Nb2Mo3Se10 [Cm] was studied in rVV10, where its ΔE_f equals -0.7 eV/atom.
o-Zr3N4 was studied in MACE-MPA-0 (machine-learned potential), where its ΔE_f equals -1.5 eV/atom.
Within LDA, AuCuIn2 [P-6m2] (remark: doubtful: it includes the strain energy of another functional's geometry) is found to have a ΔE_f of 0.0 eV/atom.
ReNi7 [P-6m2] was studied in r²SCAN, where its ΔE_f equals 0.1 eV/atom.
Hf3NbCN2 [Imm2] was studied in MS-B86bl (remark: doubtful: it includes the strain energy of another functional's geometry), where its ΔE_f equals -1.1 eV/atom.
Au4Zn5 [I4/mmm] was studied in PET-OMat-S (machine-learned potential), where its ΔE_f equals -0.2 eV/atom.
La4GeAsSe2 [P2/m] was studied in OFR2 (remark: doubtful: it includes the strain energy of another functional's geometry), where its ΔE_f equals -1.8 eV/atom.
BiAs2ScSe2Te4 [Pm] was studied in rev-vdW-DF2, where its ΔE_f equals -0.4 eV/atom.
Ti2CoNiSi4 [Pm] was studied in GGA-PBEsol, where its ΔE_f equals -0.7 eV/atom.
In3AlP3As [P3m1] was studied in GGA-PBEsol, where its ΔE_f equals -0.3 eV/atom.
Mn2PtPdNi4 [Pmm2] was studied in MACE-MPA-0 (machine-learned potential), where its ΔE_f equals -0.2 eV/atom.
Within PET-OMAD-S (machine-learned potential), NbTiIr6 [P-6m2] is found to have a ΔE_f of -0.7 eV/atom.